DFT results

Formula  Symmetry  System  Functional  Remark  Result
CH3OCF2⁺ + H + 2e⁻ channel in electron ionization of gaseous CHF2OCH3  -  parent molecule: difluoromethyl methyl ether  ωB97M-V//ωB97X-D3(BJ)  -  thermochemical threshold energy at 0 K 11.51 eV
amorphous phase of InGaZnO4 (270 K/ps quench)  -  O atom (bonded to 2 In, 1 Ga and 1 Zn; 3.20 Å from the defect) at interstitial H (charge -1; as a hydroxyl; nearest metals Zn at 2.6 Å, Zn at 2.7 Å, Zn at 2.8 Å, In at 2.9 Å and In at 3.3 Å)  r²SCAN  not checked against measurements; a learned potential made the glass; metals trap two of the electrons, and in HSE06 such forms are almost never as stable as charge +1; includes a lasting rearrangement of the glass; without the cell's charged background, about 0.2 eV higher per unit of positive charge; with the core hole its sign may differ  initial-state O 1s binding-energy shift (relative to its element's mean in the defect-free film) 0.32 eV; initial-state O 1s binding-energy shift (relative to the same atom without the defect) 0.17 eV
isolated slab with 4 metal-atom layers built from bulk non-polar Pbcn Hf0.5Zr0.5O2 in the (010) orientation  -  Miller indices referred to a 4.9 × 5.7 × 5.2 Å cell, alternating Hf and Zr planes, clean surface  r²SCAN+rVV10  not checked against measurements  mean bond length in cation layer 1 (counted from the face with the higher vacuum level) 2.042 Å; mean bond length in cation layer 2 (counted from the face with the higher vacuum level) 2.087 Å; mean bond length in cation layer 3 (counted from the face with the higher vacuum level) 2.088 Å; mean bond length in cation layer 4 (counted from the face with the higher vacuum level) 2.044 Å
hydroxylated (101) face of α-cristobalite (SiO2) bearing 4.9 Q³ silanols per nm²  -  etch step (*O)2SiF2 + CH2F2(g) → (*O)SiF3 + *OCH2F (CH2F2 breaking the Si-O back bond; once the site has reacted with 1 HF), simulation cell of 1.63 nm²  r²SCAN+rVV10  -  highest occupied level of the slab (before the step, relative to vacuum) -8.20 eV; lowest unoccupied level of the slab (before the step, relative to vacuum) -1.59 eV; change in the cell's outward dipole (at the transition state, from the surface before the step) 0.25 e Å
Si–O bond cleavage by aqueous HF2⁻ in the low-k organosilicate cluster model Si(CH3)3-OSiH3  -  extra explicit waters: 3, etchant: 1 M, mechanism: associative  ωB97M-V/C-PCM//B3LYP-D4  this method missed its lab check; the change with temperature is unreliable  log10 of the Eyring rate per bond in s⁻¹ (80 °C, 1 mol/L of etchant) -2.2
the gas-phase reaction Al(dmap)I2 → Al(dmap)I + I  -  dmap: 1-dimethylamino-2-propoxide  a collision-limit estimate on r²SCAN-D4//PBE0-D3(BJ) with Lindemann falloff  not checked against measurements  log10 of an upper bound on the rate constant in s⁻¹ (300 °C, in 100 Pa of N2) -15.0
Ta/N co-substituted polar orthorhombic HfO2, Ta at 12.5% of the cation sublattice and N at 6.25% of the anion sublattice  -  fully relaxed Hf28Ta4O60N4 supercell, one special quasi-random structure  LDA  not checked against measurements  calculated band gap (counting any defect levels) 3.1 eV
monoclinic HfO2  P21/c, No. 14  hafnium vacancy complexed with a silicon atom occupying a hafnium lattice site, charge -3, spin 1/2, about C1 symmetry, nucleus: O with 3 Hf at 2.05 to 2.15 Å, 2.56 Å from the atom with the most spin  HSE06  -  isotropic ¹⁷O hyperfine coupling a -15.1 MHz; axial ¹⁷O hyperfine coupling b (A∥ = a + 2b) -11.8 MHz; quadrupole coupling eQVzz/h of ¹⁷O -1.01 MHz; field-gradient asymmetry η 0.85; net spin on the atom (in its Voronoi cell) 0.066 electrons; net s spin on the atom (in its PAW sphere) 0.002 electrons